DFT results

With vdW-DF2, we obtain for Pb substituting for Al (site 3 of 3) in RuNi4Al5 in P4/mmm (1 in 20) a substitution energy E_sub of 3.3 eV.
Calculations on an isolated sheet of Hf2 S8 Sn1 Zr1 in No. 6 (1 ML) with HSE03 yield an E_vac − E_VBM of 7.0 eV.
Calculations on GaAlNAs in Pmn21 with HSE06 yield an average DOS within approximately ±0.2 eV of the Fermi level of 0.020 states/eV per atom.
Calculations on InGa3Al2N6 in P31m with HSE06 yield a lattice parameter a of 5.569 Å and a c-axis lattice parameter of 5.183 Å.
Calculations on the neutral V(Sr) defect in Li1 P1 Sr1 in No. 129 (24-atom cell, chemical potentials of the pure elements) with HSE06 (remark: doubtful: it includes the strain energy of another functional's geometry) yield a ΔEf of 4.5 eV.
Calculations on the (100) Hf1 O1 Ti2 surface in No. 65 (4.6 Å thick film) with SevenNet-l3i5 (machine-learned potential) yield a surface energy per unit area of 0.9 J m⁻².
With EAM (force field), we obtain for the (110) Co4 Ta1 Ti5 surface in No. 123 (8.3 Å thick film) a surface energy per unit area of 1.7 J m⁻².
Calculations on the neutral P(Mn) defect in Mn1 P1 Sr1 in No. 129 (simulation box of 24 atoms) with PBEsol (remark: doubtful) yield an average DOS within approximately ±0.4 eV of the Fermi level of 0.767 states/eV per atom, a spin polarization near EF of -14.40 %, a net μ_spin per cell of 7.398 Bohr magnetons and a maximum site-projected spin moment of 1.770 Bohr magnetons.
Calculations on Bi2 Ca1 Zn2 in No. 164 with PBEsol (remark: without LO-TO splitting) yield a maximum zone-center phonon frequency (no LO-TO splitting) of 170 cm^-1.
With PBEsol, we obtain for a neutral Te interstitial in TiSn3S4Te4 in C2/m (36-atom cell) an average DOS within approximately ±0.4 eV of the Fermi level of 0.418 states/eV per atom.
With HSE06, we obtain for Ti2B in C2/m a ΔEf of -0.6 eV atom⁻¹.
With r2SCAN, we obtain for Mo3 Nb2 Ti1 in No. 35 a volume of 17 Å^3/atom.
Calculations on Ag1 Au1 Br3 Cl3 Cs2 in No. 42 with LDA (remark: doubtful: it includes the strain energy of another functional's geometry) yield a ΔEf of -1.2 eV atom⁻¹.
Calculations on NiGaF6 in R-3 with PBEsol (remark: doubtful) yield a ΔEf of -2.0 eV atom⁻¹.
With r2SCAN, we obtain for Si2 V1 in No. 153 a lattice parameter a of 4.530 Å and a c-axis lattice parameter of 6.325 Å.
Calculations on the (010) Co1 Ge2 Zr2 surface in No. 12 (7.9 Å thick film) with r2SCAN yield an average nearest-neighbor distance ⟨dNN⟩ of 2.466 Å, a film thickness t from the outermost nuclear positions of 6.673 Å and a separation of the closest pair of atoms of 2.241 Å.
With r2SCAN+rVV10, we obtain for the neutral Ni(Ge) defect in Ge1 La1 N1 Ni1 in No. 129 (32-atom cell, chemical potentials of the pure elements) a ΔEf of 1.7 eV.
With r2SCAN, we obtain for the (110) surface of IrCoGa2 in P4/mmm (8.3 Å film) an average nearest-neighbor distance ⟨dNN⟩ of 2.494 Å, a film thickness t from the outermost nuclear positions of 6.547 Å and a separation of the closest pair of atoms of 2.426 Å.
With rVV10, we obtain for ordered NbSe0.75S1.25 in No. 8 a ΔEf of -1.0 eV atom⁻¹.
With MACE-MPA-0 (machine-learned potential), we obtain for Au1 Hf1 N1 in No. 139 a lowest zone-center optical phonon frequency (negative if imaginary) of 42.46 cm^-1.
With SevenNet-l3i5 (machine-learned potential), we obtain for YHfCu4 in P4/mmm an elastic stiffness c44 of 34.60 GPa and a Hill-averaged Poisson ratio of 0.365.
Calculations on the Zr(Ti) defect (site 1 of 2) in C5 Mo1 Ti4 in No. 166 (Zr doping level: 25%) with r2SCAN+SOC yield an average DOS within approximately ±0.4 eV of the Fermi level of 0.254 states/eV per atom.
Calculations on the Lu(Sc) defect in Al1 La2 O6 Sc1 in No. 14 (site fraction 1/4) with rVV10 (remark: doubtful: it includes the strain energy of another functional's geometry) yield a substitution energy E_sub of 0.7 eV.
With MACE-MPA-0+D3(BJ) (machine-learned potential), we obtain for Ba1 Ca1 O6 Ti2 in No. 25 a volume of 12 Å^3/atom.
With HSE06, we obtain for P2 Rh2 S1 Se1 in No. 4 a lowest photon energy hν with α ≥ 10 μm⁻¹ of 2.547 eV, a reflectivity at 589 nm of 37.97 %, an index of refraction n for 589 nm light of 4.211, an Im(ñ) at 589 nm of 0.001, an index of refraction n for 193 nm light of 2.080 and an Im(ñ) at 193 nm of 2.130.
With r2SCAN, we obtain for the (100) Au6 In2 Pd1 surface in No. 12 (8.9 Å thick film) an average nearest-neighbor distance ⟨dNN⟩ of 2.808 Å, a film thickness t from the outermost nuclear positions of 7.379 Å and a separation of the closest pair of atoms of 2.772 Å.
With PBEsol+U, we obtain for the Mn(Ti) defect in tetragonal SrTiO3 (site fraction 1/8) a net μ_spin per cell of 3.001 Bohr magnetons and a maximum site-projected spin moment of 2.957 Bohr magnetons.
Calculations on a (100)-oriented film of Al5 Pd2 Zr1 (film thickness ~10 Å, plane indexed on the ordered lattice, In replacing the outermost Al atoms) with HISS yield a vacuum work function of 4.3 eV.
Calculations on the neutral W(Al) defect (next to 6 Al and 6 Ti) in Al2 C3 Ti4 W1 in No. 160 (simulation box of 40 atoms) with PBEsol yield an average DOS within approximately ±0.4 eV of the Fermi level of 0.438 states/eV per atom.
Calculations on the (100) Ag1 Na2 O4 P1 surface in No. 121 (4.8 Å thick film) with SevenNet-0 (machine-learned potential) yield a surface energy per unit area of 0.4 J m⁻².
Calculations on the I(Te) defect (site 3 of 3) in Si1 Te1 in No. 164 (site fraction 1/24) with r2SCAN+rVV10 yield a substitution energy E_sub of 0.4 eV.
With r2SCAN-L, we obtain for the Bi(Co) defect in delafossite PdCoO2 in No. 166 (Bi doping level: 14.3%) an average DOS within approximately ±0.4 eV of the Fermi level of 0.393 states/eV per atom.